Calculations on the second activated complex formed as HF splits the silicon–nitrogen bond of SiF3-NHBH2 (a cluster mimicking SiBN) in aqueous solution (3 further explicit waters, etchant at 1 mol/L, associative path; at this point: 2 H transfers) with B3LYP-D4/C-PCM yield an interatomic distance r(Si-N) for the bond to the departing group of 1.831 Å and an imaginary frequency magnitude of 369 1/cm.
Calculations on the sixth transition state in the aqueous cleavage of the Si-N bond of Si(CH3)(NH2)2-NHSiH3 (a cluster model of SiCN) by two HF (3 further explicit waters, etchant at 1 mol/L, its parts already together, associative path; at this point: Si-N breaks) with B3LYP-D4/C-PCM yield an interatomic distance r(Si-N) for the bond to the departing group of 2.538 Å and an imaginary frequency magnitude of 108 1/cm.
With ωB97X-D3(BJ), we obtain for the transition state of the gas-phase reaction Si(CH3)3(NHSi(CH3)3) + Si(NH2)(OSiH3)3 → Si(CH3)3(NH2) + Si(CH3)3(NHSi(OSiH3)3) (singlet path; second reactant: a molecular model of an amino group on oxide; surface modeled: silicon oxynitride) a Si-N distance (shorter breaking bond) of 1.90 Å, a Si-N Mayer bond order (shorter breaking bond) of 0.90, a Si-N distance (longer breaking bond) of 2.03 Å, a Si-N Mayer bond order (longer breaking bond) of 0.60, a Si-N distance of the shorter forming bond of 1.83 Å and a TS Mayer bond order, shorter forming Si–N bond of 0.83.
With B3LYP-D4/C-PCM, we obtain for the sixth transition state in the aqueous cleavage of the Si-N bond of SiF2-NH in the ring SiF2NH(SiH2NH)2 (a cluster model of silicon nitride) by water (helped by H3PO4) (3 further explicit waters, etchant at 1 mol/L, associative path; at this point: H transfer) an interatomic distance r(Si-N) for the bond to the departing group of 1.793 Å and an imaginary frequency magnitude of 965 1/cm.
With ωB97X-D3(BJ), we obtain for the transition state of the gas-phase protolysis SiH(N(CH3)2)3 + HCl → SiHCl(N(CH3)2)2 + HN(CH3)2 (S = 0 pathway) a breaking silicon–nitrogen bond distance of 2.08 Å, a MBO(Si–N) for the breaking bond of 0.58, a breaking hydrogen–chlorine bond distance of 2.22 Å, a MBO(H–Cl) for the breaking bond of 0.08, a distance between the Si and Cl atoms of the bond being made of 2.31 Å and a Si–Cl Mayer bond order (forming bond) of 0.83.
Calculations on the first intermediate in the aqueous cleavage of the Si-N bond of Si(NH2)2-NH in the ring Si(NH2)2NH(SiH2NH)3 (a cluster model of silicon nitride) by F⁻ (3 further explicit waters, etchant at 1 mol/L, associative path; at this point: adduct) with B3LYP-D4/C-PCM yield an interatomic distance r(Si-N) for the bond to the departing group of 1.742 Å, a length of the new Si-F bond of 2.001 Å and a ∠(new ligand–central atom–leaving group) of 82 deg.
With B3LYP-D4/C-PCM, we obtain for the second intermediate in the aqueous cleavage of the Si-N bond of Si(NHSiH3)(NH2)2-NH2 (a cluster model of silicon nitride) by OH⁻ with N(CH3)4⁺ (3 further explicit waters, etchant at 1 mol/L, its parts already together, associative path; at this point: adduct) an interatomic distance r(Si-N) for the bond to the departing group of 1.768 Å, a length of the new Si-O bond of 1.762 Å and a ∠(new ligand–central atom–leaving group) of 94 deg.
Calculations on the first transition state in the aqueous cleavage of the Si-N bond of Si(OPO(OH)2)(OH)2-NHSiH3 (a cluster model of nitride in phosphoric acid) by HF2⁻ with NH4⁺ (3 further explicit waters, etchant at 1 mol/L, its parts already together, associative path; at this point: Si-F forms and H transfer) with B3LYP-D4/C-PCM yield an interatomic distance r(Si-N) for the bond to the departing group of 1.855 Å, an imaginary frequency magnitude of 160 1/cm, an internuclear distance of the nascent Si–F bond of 2.392 Å and an attack angle relative to the bond to the leaving group of 173 deg.
With B3LYP-D4/C-PCM, we obtain for the second transition state in the aqueous cleavage of the Si-N bond of SiF2-NH in the ring SiF2NH(SiH2NH)3 (a cluster model of silicon nitride) by HF (3 further explicit waters, etchant at 1 mol/L, associative path; at this point: H transfer) an interatomic distance r(Si-N) for the bond to the departing group of 1.790 Å and an imaginary frequency magnitude of 828 1/cm.
Calculations on the second intermediate in the aqueous cleavage of the Si-N bond of Si(NH2)2-NH in the ring Si(NH2)2NH(SiH2NH)3 (a cluster model of silicon nitride) by water (helped by H3PO4) (3 further explicit waters, etchant at 1 mol/L, associative path; at this point: adduct) with B3LYP-D4/C-PCM yield an interatomic distance r(Si-N) for the bond to the departing group of 1.750 Å, a length of the new Si-O bond of 1.668 Å and a ∠(new ligand–central atom–leaving group) of 120 deg.
Calculations on the second saddle point for aqueous scission of the Si-N bond in Si(NHSiH3)F2-NHSiH3 by OH⁻ in the presence of N(CH3)4⁺ (silicon nitride cluster model) (3 further explicit waters, etchant at 1 mol/L, its parts already together, associative path; at this point: H transfer) with B3LYP-D4/C-PCM yield an interatomic distance r(Si-N) for the bond to the departing group of 1.902 Å and an imaginary frequency magnitude of 844 1/cm.
Calculations on the third transition state in the aqueous cleavage of the Si-N bond of Si(NH2)2(OH)-N(SiH3)2 (a cluster model of silicon nitride) by HF with H3PO4 (3 further explicit waters, etchant at 1 mol/L, its parts already together, associative path; at this point: Si-F forms and 2 H transfers) with B3LYP-D4/C-PCM yield an interatomic distance r(Si-N) for the bond to the departing group of 1.744 Å, an imaginary frequency magnitude of 98 1/cm, an internuclear distance of the nascent Si–F bond of 2.584 Å and an attack angle relative to the bond to the leaving group of 174 deg.
Calculations on the third intermediate in breaking the Si-N bond of the silicon nitride model cluster SiF3-N(SiH3)2 with HF in water (4 further explicit waters, etchant at 1 mol/L, associative path; at this point: adduct) with B3LYP-D4/C-PCM yield an interatomic distance r(Si-N) for the bond to the departing group of 2.005 Å, a length of the new Si-O bond of 1.828 Å and a ∠(new ligand–central atom–leaving group) of 87 deg.
With ωB97X-D3(BJ), we obtain for the reactant complex of the gas-phase ligand exchange Cu(iPr-amd) + SiH(CH3)3 → CuH + Si(CH3)3(N(C(CH3)(NCH(CH3)2))(CH(CH3)2)) (singlet; iPr-amd: N,N'-diisopropylacetamidinate) a Si–N distance (bond formed in the reaction) of 3.91 Å and a Mayer bond order of the new Si–N bond made by the reaction of 0.00.
With ωB97X-D3(BJ), we obtain for an intermediate of the gas-phase ligand exchange Ti(N(CH3)2)4 + SiH2I2 → Ti(N(CH3)2)3I + SiH2IN(CH3)2 (S = 0, new bonds formed and old bonds not yet broken) a Si–N distance (bond formed in the reaction) of 1.96 Å and a Mayer bond order of the new Si–N bond made by the reaction of 0.63.
Calculations on the fourth intermediate in the aqueous cleavage of the Si-N bond of Si(NH2)(OH)2-N(SiH3)2 (a cluster model of silicon nitride) by two HF (3 further explicit waters, etchant at 1 mol/L, its parts already together, associative path; at this point: adduct) with B3LYP-D4/C-PCM yield an interatomic distance r(Si-N) for the bond to the departing group of 2.004 Å.
Calculations on TS1 of aqueous Si-N scission by HF2⁻ (silicon nitride modeled as the cluster Si(OH)3-NH2) (2 further explicit waters, etchant at 1 mol/L, associative path; at this point: Si-F forms) with B3LYP-D4/C-PCM yield an interatomic distance r(Si-N) for the bond to the departing group of 1.872 Å, an imaginary frequency magnitude of 131 1/cm, an internuclear distance of the nascent Si–F bond of 2.439 Å and an attack angle relative to the bond to the leaving group of 169 deg.
With B3LYP-D4/C-PCM, we obtain for the first intermediate in the aqueous cleavage of the Si-N bond of SiF2-NH in the ring SiF2NH(SiH2NH)3 (a cluster model of silicon nitride) by H3PO4 (3 further explicit waters, etchant at 1 mol/L, associative path; at this point: adduct) an interatomic distance r(Si-N) for the bond to the departing group of 1.709 Å, a length of the new Si-O bond of 1.770 Å and a ∠(new ligand–central atom–leaving group) of 89 deg.
Calculations on the third intermediate in the aqueous cleavage of the Si-N bond of Si(NH2)2(OH)-NH2 (a cluster model of silicon nitride) by acid hydrolysis with H3O⁺ (3 further explicit waters, etchant at 1 mol/L, associative path; at this point: adduct) with B3LYP-D4/C-PCM yield an interatomic distance r(Si-N) for the bond to the departing group of 1.950 Å.
With B3LYP-D4/C-PCM, we obtain for the second intermediate in the aqueous cleavage of the Si-N bond of Si(NHSiH3)2(NH2)-NHSiH3 (a cluster model of silicon nitride) by HF2⁻ with NH4⁺ (3 further explicit waters, etchant at 1 mol/L, its parts already together, associative path; at this point: adduct) an interatomic distance r(Si-N) for the bond to the departing group of 1.846 Å, a length of the new Si-F bond of 1.735 Å and a ∠(new ligand–central atom–leaving group) of 88 deg.
Calculations on the reactant complex of the gas-phase ligand exchange Sn(N(CH3)2)4 + SiH2Cl2 → Sn(N(CH3)2)3Cl + SiH2ClN(CH3)2 (singlet state) with ωB97X-D3(BJ) yield a Si–N distance (bond formed in the reaction) of 2.22 Å and a Mayer bond order of the new Si–N bond made by the reaction of 0.40.
Calculations on the third intermediate in the aqueous cleavage of the Si-N bond of Si(OPO(OH)2)(OH)2-NHSiH3 (a cluster model of nitride in phosphoric acid) by HF with H3PO4 (3 further explicit waters, etchant at 1 mol/L, its parts already together, associative path; at this point: adduct) with B3LYP-D4/C-PCM yield an interatomic distance r(Si-N) for the bond to the departing group of 1.970 Å, a length of the new Si-F bond of 1.713 Å and a ∠(new ligand–central atom–leaving group) of 179 deg.
With B3LYP-D4/C-PCM, we obtain for the third transition structure in water-induced Si-N bond breaking of the Si(OH)3-NHSiH3 model cluster of silicon nitride, in aqueous solution (4 further explicit waters, in pure water, associative path; at this point: 2 H transfers) an interatomic distance r(Si-N) for the bond to the departing group of 1.981 Å and an imaginary frequency magnitude of 750 1/cm.
Calculations on the intermediate in the aqueous cleavage of the Si-N bond of Si(OH)3-NHSiH3 (a cluster model of silicon nitride) by water (1 further explicit water, in pure water, associative path; at this point: adduct) with B3LYP-D4/C-PCM yield an interatomic distance r(Si-N) for the bond to the departing group of 2.027 Å.
Calculations on the first transition state in the aqueous cleavage of the Si-N bond of Si(OSi(OH)3)(OH)2-NHSiH3 (a cluster model of nitride with silica on it) by HO2⁻ (keeping its O-O bond) (3 further explicit waters, etchant at 1 mol/L, associative path; at this point: Si-O forms) with B3LYP-D4/C-PCM yield an interatomic distance r(Si-N) for the bond to the departing group of 1.714 Å, an imaginary frequency magnitude of 92 1/cm, an internuclear distance of the nascent Si–O bond of 2.493 Å and an attack angle relative to the bond to the leaving group of 81 deg.